compound  space group  system  method  result
tetragonal LaC2  I4/mmm  (001) facet, 19.6 Å film  PBEsol  surface energy 0.91 J/m²
cobalt nickel silicide CoNiSi2  Pmm2  (110) facet, 8.6 Å film  r2SCAN  density of states within about 0.2 eV of the Fermi level 0.465 states/eV per atom; spin polarisation near the Fermi level -23.12 %; largest spin moment on one atom 0.615 μB
AlBN2  Pmc21  neutral H interstitial, 64-atom cell  PBEsol  net spin moment of the cell 1 μB; largest spin moment on one atom 0.128 μB
hafnium tantalum selenide HfTaSe4  C2/m  -  PBE+D3(BJ)  density of states within about 0.2 eV of the Fermi level 0.348 states/eV per atom; shear modulus (Hill average) 32.28 GPa; Young's modulus (Hill average) 77.26 GPa